{"formula": "vacancy-containing SrTiO3 perovskite (1 Sr-site and 1 O-site vacancy in 8 formula units)", "case": "lowest arrangement found, stress-free, space group Cm, pseudocubic axes a ≤ b ≤ c", "xc": "PBEsol", "remark": "not checked against measurements", "unit cell parameter a [angstrom]": 3.884, "lattice parameter b [angstrom]": 3.884, "c lattice parameter [angstrom]": 3.887, "formula-unit volume [Å3]": 58.63, "average inter-octahedral bond angle at the shared anions [degrees]": 169.2}
{"formula": "BaTiO3 with the perovskite structure", "case": "(001) film clamped to the lattice of SrMoO3, space group Cm, pseudocubic axes a ≤ b, single domain at 0 K and fixed strain", "xc": "r2SCAN+rVV10 with PBEsol's Born charges and ε∞", "remark": "this method missed its lab check; the cell is polar, so this may be a frozen ferroelectric's response", "smallest principal static dielectric constant ε_s,min": 24.5, "second-largest eigenvalue of the total (electronic + ionic) dielectric tensor": 107, "maximum static dielectric eigenvalue ε_max": 161}
{"formula": "m-hafnium(IV) oxide", "case": "P-for-Hf substitution (P(Hf)), charge -1, atom: O with 3 Hf at 2.06 to 2.11 Å, 2.8 Å from the defect", "xc": "r2SCAN ΔSCF", "remark": "such values missed their lab check", "O 1s BE shift referenced to the same crystallographic site in the pristine host [eV]": -1.00, "O 1s core-level binding energy shift relative to the average over O sites in the perfect crystal [eV]": -0.76, "initial-state contribution to the O 1s core-level shift relative to the same site in the perfect crystal [eV]": -0.92, "screening contribution to the O 1s binding-energy shift with respect to the corresponding site in the pristine crystal [eV]": -0.08}
{"formula": "ZrNiGa", "sg": "P-62m", "case": "r2SCAN structure", "xc": "LAK", "mean Fermi velocity v_F [×10⁵ m/s]": 4.50}
{"formula": "alpha-Si3N4", "sg": "P31c", "case": "interstitial Ti, with the pure elements as reservoirs", "xc": "r2SCAN with HSE06 band edges", "remark": "a lower state may be missing; not checked against measurements", "formation energy ΔE_f with the Fermi level at the center of the bandgap [eV]": 2.08, "defect charge state q (E_F at midgap) [e]": 2}
{"formula": "Si(110), with one H on each top Si atom", "case": "etch step (*Si)(*SiH)2SiH + HF(g) → (*Si)(*SiH)SiHF + *SiH2 (HF breaking the Si-Si chain bond), 1.25 nm² cell", "xc": "transition-state theory on HSE06-D3(BJ)//r2SCAN+rVV10", "remark": "r2SCAN+rVV10 missed its lab check on barriers", "log10 of the elementary-step rate per free surface site in s⁻¹ from the gas at p = 1 Torr and T = 25 °C": -28.0, "log10 of the elementary-step rate per free surface site in s⁻¹ from the gas at p = 1 Torr and T = 250 °C": -14.5, "log10 of the elementary-step rate per free surface site in s⁻¹ from the gas at p = 1 Torr and T = 600 °C": -7.2, "log₁₀[k(25 °C)/s⁻¹] for reaction from the adsorbed complex": -21.2}
{"formula": "tantalum monophosphide", "sg": "#109", "case": "free-standing (112) slab, 1.74 nm thick,, 16 atomic layers, unlike faces with the top one Ta-terminated", "xc": "PBEsol + non-self-consistent spin-orbit coupling on rescaled r2SCAN geometries", "remark": "functionals differ widely on its moments", "g(E_F), electronic density of states per atom at the Fermi level [states/(eV atom)]": 0.387}
{"formula": "low-density amorphous InGaZnO4 (mass density 5.53 g/cm³) containing an O_i defect", "case": "at a site where it rests at charge 0 as a peroxide ion, with O bonded to Zn at 1.89 Å, In at 2.10 Å, and O bonded to Ga at 1.88 Å, Zn at 2.13 Å, Fermi level at the conduction band minimum, against ½O2", "xc": "r²SCAN", "remark": "a learned potential made the glass; not checked against measurements, and a related check on crystals missed; one site in one model; includes a lasting rearrangement of the glass", "formation energy at charge -2 [eV]": -0.44}
{"formula": "H_fcc/Ru(0001) at θ_H = 1", "case": "surface Ru atom (bonded to H and 12 Ru; 2.1 Å below the adsorbate-free surface's top heavy atom; one of 3 alike) beside adsorbed atomic S, coverage 0.99 per nm²", "xc": "PBEsol ΔSCF on r2SCAN+rVV10 geometries", "BE(Ru 3d5/2) relative to the Fermi edge with single-line experimental calibration [eV]": 280.05, "Ru 3d5/2 CLS relative to the substrate component [eV]": 0.06}
{"formula": "carborundum", "sg": "#186", "case": "substitutional Sn on the Si site at the (5,3) triple Shockley stacking fault on the (0001) plane, 4H polytype, Zhdanov numbers counted towards the Si face, charge 0, relative to its hexagonal site in the bulk", "xc": "HSE06 on r2SCAN geometries (VASP)", "remark": "not checked against measurements", "site energy at 0.9 Å from the fault center toward the anion face (cubic stacking) [eV]": 0.043, "E_site at d = 1.6 Å from the fault center (cation-face side, hexagonal layer) [eV]": -0.001}
{"formula": "electron-induced ion-pair dissociation of gaseous MoBr(CO)2 into CO⁺ and MoBr(CO)⁻", "xc": "B2GP-PLYP-D3(BJ)//ωB97X-D3(BJ)", "remark": "not checked against measurements; a ground state's spin is unsure", "thermodynamic threshold (T = 0 K) [eV]": 14.09}
{"formula": "cyclo-C(CHCH3)CHCHCHCH adsorption structure on Rh(211)", "xc": "rev-vdW-DF2", "remark": "this method missed its lab check", "adsorption energy E_ads (negative = bound) [eV]": -3.67, "ΔE_form (ref. CH4(g) and H2(g)) [eV]": 4.60}
{"formula": "In-N bond breaking by HBr(aq) in InN modeled as an In(OH)2(H2O)-NH2 cluster", "case": "3 further explicit waters, etchant at 1 mol/L, its parts already together, a path on which the metal first binds the new group", "xc": "ωB97M-V/C-PCM//B3LYP-D4", "remark": "this method missed its lab check; includes the metal's uptake of water; the metal may hold too few waters", "complexation free energy at 25 °C (reactant complex minus separated reactants) [kJ/mol]": -63.2, "first transition-state free energy referenced to the reactants at infinite separation (indium–bromine bond formation, 25 °C) [kJ/mol]": -69.7, "G(intermediate) − G(separated reactants) at 25 °C (bond intact, new non-aqua ligand on the metal) [kJ/mol]": -92.1, "Gibbs free energy change ΔG on going from the separated reactants to the second TS (In–N scission) at 25 °C [kJ/mol]": -51.3, "ΔG_PC relative to isolated reactants (T = 25 °C) [kJ/mol]": -69.2}
{"formula": "Th at the Σ9 (221)[1-10] symmetric tilt grain boundary in fcc Ir", "case": "substituting for Ir 0.6 Å from the boundary plane, one solute atom per 0.89 nm²", "xc": "r²SCAN", "remark": "this method missed its lab check", "E_seg relative to a substitutional site in bulk Ir (negative if bound) [eV]": -0.89}
{"formula": "an isolated pair of neutral Sn and Xe atoms", "case": "lowest electronic state found, spin-unrestricted", "xc": "scalar-relativistic r2SCAN", "expectation value of S² at a separation of 0.8 Å": 2.39, "expectation value of S² at a separation of 0.9 Å": 2.01, "expectation value of S² at a separation of 1 Å": 2.02, "expectation value of S² at a separation of 1.1 Å": 2.02, "expectation value of S² at a separation of 1.2 Å": 2.02, "expectation value of S² at a separation of 1.3 Å": 2.01}
{"formula": "stack of monoclinic HfO2(010) between Mo(110) electrodes", "case": "interface 2", "xc": "PBEsol", "remark": "one small model of the interface; the same calculation in HSE06 failed its lab check on electron barriers", "metal/oxide valence band offset, E_F − E_V(oxide) [eV]": 3.08}
{"formula": "methylated amorphous SiO2 (a model of SiOCH), with 2.8 Si-CH3 and 1.4 OH per nm²", "case": "(benzene)(1,3-cyclohexadiene)ruthenium adsorbed, 1.45 nm² cell, gas at 10 Pa", "xc": "transition-state theory on optB88-vdW//r2SCAN+rVV10", "remark": "not checked against measurements; one patch of a glass that a learned potential made; the slab may have a lower form", "log₁₀ of the equilibrium fractional surface coverage of the undissociated molecule at 250 °C, reactions excluded": -5.8}
{"formula": "pristine rutile TiO2(110)", "case": "etch step *OH + *OH → *O + H2O(g) (H2O forming from OH and a neighbouring OH; once the site has reacted with 2 HBr), 1.15 nm² cell", "xc": "r2SCAN+rVV10", "remark": "sensitive to the slab's thickness", "r(O-H) at the TS, bond formed [angstrom]": 1.26, "r(O-H) at the TS, bond broken [angstrom]": 1.23, "r‡(O-Ti), shorter of two cleaved bonds [angstrom]": 2.10, "r‡(O-Ti), longer of two cleaved bonds [angstrom]": 2.63, "ν_imag of the transition state (lower bound) [cm⁻¹]": 1334}
{"formula": "gaseous RhCp2", "case": "name: bis(cyclopentadienyl)rhodium", "xc": "ωB97X-D3(BJ)", "Hirshfeld atomic charge of Rh [e]": 0.31, "partial charge per Cp ligand (Hirshfeld) [e]": -0.15, "net Hirshfeld spin population at the Rh site": 0.63, "Hirshfeld spin population on each cyclopentadienyl ligand": 0.19}
{"formula": "amorphous 3:1:2 indium-gallium-zinc oxide", "case": "O atom (of a hydroxyl; neighbours In at 2.13 Å (which has 5 O), In at 2.16 Å (6 O); H at 0.973 Å; 0.97 Å from the defect) at interstitial H (charge +1; as a hydroxyl; nearest metals In at 2.6 Å, In at 2.7 Å, Ga at 2.9 Å, In at 3.0 Å and Ga at 3.1 Å), 1 eV broadening, energy scale calibrated to ZnO's measured peak", "xc": "r2SCAN with half a core hole", "remark": "not checked against measurements; a learned potential made the glass", "O K-edge σ_abs at peak 1 of 2 [Mb]": 1.24, "O K-edge XAS peak cross-section (peak 2 of 2) [Mb]": 0.42}
{"formula": "Mg single atom on suspended monolayer h-BN containing a four-atom vacancy cluster (B + 3 nearest neighbours)", "xc": "rev-vdW-DF2 on r2SCAN+rVV10 geometries", "remark": "not checked against measurements; assumes that the spin changes freely", "penetration barrier through the sheet from the landing site [eV]": 1.01}
{"formula": "acetic acid adsorbed on hydroxylated bixbyite In2O3(111), with 3.4 bridging OH per nm²", "case": "coverage 0.56 per nm², reacted: split into C2H3O2 (on In) and H (on O), 1 O-H bond opened", "xc": "RPBE-D3//r2SCAN+rVV10", "remark": "not checked against measurements; other products may be lower", "energy change on reactive adsorption of the gas-phase molecule (negative if exothermic) [eV]": -1.32}
{"formula": "monoclinic (P21/c) Hf0.5Zr0.5O2 with Er on 6.25% of the cation sites and compensating vacancies on 1.56% of the O sites", "case": "clamped to the polar phase's (111) plane at 0% biaxial strain, in its own lowest orientation, one quasi-random Hf15Zr15Er2O63 cell", "xc": "PBEsol", "remark": "not checked against measurements; the monoclinic phase is strongly distorted", "mean static dielectric constant at fixed strain": 25.1, "ε_zz(0) at fixed strain, z along the film normal, long axis ≈55° and twofold axis ≈55° from z, z within its acute angle": 23.6, "mean optical dielectric constant": 5.05, "lowest principal clamped static permittivity ε^S": 17.9, "intermediate principal value of the clamped static dielectric tensor": 24.0, "maximum principal value of the clamped static dielectric tensor (constant strain)": 33.5}
{"formula": "gas-phase reaction HfEtCl3 → HfEtCl2 + Cl", "xc": "ωB97M-V//PBE0-D3(BJ)", "remark": "not checked against measurements", "bond-breaking enthalpy at 298 K [kJ/mol]": 526.7, "reaction free energy at 298 K and 1 bar [kJ/mol]": 484, "reaction free energy at 500 K and 1 bar [kJ/mol]": 454, "reaction free energy at 700 K and 1 bar [kJ/mol]": 425}